{"compound": "otherwise clean GaAs(111)B-2×2", "system": "reaction C2H5* → H* + C2H4(g) (β-hydride elimination; the group's β H atom goes to a surface As atom that is bonded to its site) at two atoms of one trimer (As-C2H5 and bare As), 1.66 nm² surface cell", "method": "HSE06-D3(BJ)//r2SCAN+rVV10", "remark": "not checked against measurements; other bonds change too; the surface rearranged as it relaxed", "ΔE_rxn (separated products) [eV]": 1.10, "surface reaction energy excluding product desorption [eV]": 0.78, "desorption energy E_des (gaseous product) [eV]": 0.32}
{"compound": "aqueous cleavage of the Si-O bond of Si(OH)3-OAl(OH)3⁻ (a cluster model of a silicate of Al) by HF with H3O⁺", "system": "3 additional explicit water molecules, 1 M preassociated etchant, associative pathway", "method": "ωB97M-V/C-PCM//B3LYP-D4", "remark": "this method missed its lab check; includes the metal's uptake of water; the metal may hold too few waters; forms with a further bridge, which can be much lower, were left out", "free energy of the adduct INT4 relative to the isolated reactants at 25 °C [kJ mol⁻¹]": -48.1, "Gibbs energy ΔG of the post-reactive complex relative to the reactants at infinite separation (25 °C) [kJ mol⁻¹]": -60.9}